First-principles data

crystal & symmetry & system & functional & result \\
\hline
Nb1 Si2 & P6$_{2}$22, hexagonal & interstitial Al (Al$_\text{i}$) diffusion & r2SCAN & Bader atomic charge of aluminum in the transition-state configuration 1.84 e; local magnetic moment on Al in the transition state 0 Bohr magnetons; relaxation volume at the saddle point 18.6 Å3; closest Al-Si contact in the saddle-point configuration 2.24 Å; closest Al-Nb contact in the saddle-point configuration 2.58 Å \\
pristine Al(111) & - & surface Al atom (bonded to 8 Al, and to O of the adsorbate; 0.2 Å above the adsorbate-free surface's top heavy atom) beside intact adsorbed HCOOH, areal coverage of 0.91 per square nanometer & r2SCAN on r2SCAN+rVV10 geometries & ground-state q$_{Bader}$(Al) 0.53 e; net Bader charge of the core-ionized aluminum atom, core-hole charge included -0.73 e \\
hafnon (HfSiO$_{4}$) & - & (Al$_\text{Si}$–P$_\text{Si}$) defect complex, charge 0, atom: Al with 4 O at 1.72 to 1.73 Å, part of the defect & r2SCAN & Al Bader charge q (ground state) 2.46 e \\
cubic Y$_{2}$O$_{3}$ & - & (Al$_\text{Y}$–N$_\text{O}$) defect complex, charge -1, on the Y site with 6 O at 2.25 to 2.33 Å, atom: Al with 3 O at 1.87 to 1.94 Å and 1 N at 1.91 Å, part of the defect & r2SCAN & Al Bader charge q (ground state) 2.45 e \\
monoclinic ZrO$_{2}$ & - & (Al$_\text{Zr}$–Sr$_\text{Zr}$) defect complex, charge -3, atom: Al with 6 O at 1.81 to 2.17 Å, part of the defect & r2SCAN & Al Bader charge q (ground state) 2.52 e \\
wurtzite AlN & P6$_{3}$mc, hexagonal & (Ga$_\text{Al}$–N$_\text{i}$) defect complex, in the q = -3 charge state & r2SCAN & Bader charge of one Al atom 3.1 Å from the defect center 2.40 e; mean Bader charge on 4 N atoms at 3.5 Å from the defect centre -2.41 e; Bader charge of one Al atom 4.4 Å from the defect center 2.41 e \\